Simulation summary

DFT (r2SCAN) predicts that hexagonal yttrium cobalt boride (Y3Co13B2) in P6/mmm, No. 191 has a total magnetic moment per atom of 0.97 μB per atom.